DFT results

Task: estimate the r2SCAN result for Rb2HgSe (Fm-3m).
Answer: formation energy -0.92 eV/atom

Q: What does r2SCAN give for Ga2AlN2As (P3m1)?
A: The formation energy is -0.45 eV/atom.

Task: estimate the HSE06 result for Al3GaPAs2Sb (P1).
Answer: formation energy -0.50 eV/atom

Task: estimate the SCAN result for MgIrNi2C (P4/mmm) (remark: doubtful: it includes the strain energy of another functional's geometry).
Answer: formation energy -0.13 eV/atom

Q: What does MACE-MPA-0 (machine-learned potential) give for RbLiS (P-6m2)?
A: The formation energy is -1.13 eV/atom.

Task: estimate the PBEsol result for La2ZnHfO6 (R-3).
Answer: formation energy -3.09 eV/atom

Task: estimate the PBEsol result for Ba2AlGa3Te8 (P-42m).
Answer: formation energy -0.79 eV/atom

Task: estimate the r2SCAN result for Au3Cd (Pm-3m).
Answer: formation energy -0.15 eV/atom